{"compound": "the gas-phase dissociation YCl3(NCMe)⁺ → YCl3 + MeCN⁺", "system": "NCMe: acetonitrile", "method": "ωB97M-V//ωB97X-D3(BJ)", "remark": "not checked against measurements", "dissociation energy D_0 [eV]": 3.59}
{"compound": "gas-phase Br-loss channel [CFBr2I]⁺ → [CFBrI]⁺ + Br", "method": "ωB97M-V//ωB97X-D3(BJ)", "remark": "not checked against measurements", "dissociation energy D_0 [eV]": 0.55}
{"compound": "gas-phase dissociation GaMe(NMe3)⁺ → GaMe⁺ + NMe3", "method": "ωB97M-V//ωB97X-D3(BJ)", "remark": "not checked against measurements", "dissociation energy D_0 [eV]": 1.86}
{"compound": "RuO⁻ formation by gas-phase elimination of atomic I from RuOI⁻", "method": "ωB97M-V//ωB97X-D3(BJ)", "remark": "not checked against measurements", "dissociation energy D_0 [eV]": 3.80}
{"compound": "gas-phase Br-loss channel [SiFClBr]⁺ → [SiFCl]⁺ + Br", "method": "ωB97M-V//ωB97X-D3(BJ)", "remark": "not checked against measurements", "dissociation energy D_0 [eV]": 4.02}
{"compound": "the gas-phase dissociation MoF2Cl⁻ → MoF2 + Cl⁻", "method": "ωB97M-V//ωB97X-D3(BJ)", "remark": "not checked against measurements", "dissociation energy D_0 [eV]": 2.27}
{"compound": "the gas-phase dissociation Te(NMe2)(OH)⁻ → Te(OH) + NMe2⁻", "method": "ωB97M-V//ωB97X-D3(BJ)", "remark": "not checked against measurements", "dissociation energy D_0 [eV]": 2.11}
{"compound": "gas-phase dissociation Ti(NMe2)2(OH)2⁻ → Ti(NMe2)(OH)2 + NMe2⁻", "method": "ωB97M-V//ωB97X-D3(BJ)", "remark": "not checked against measurements", "dissociation energy D_0 [eV]": 2.93}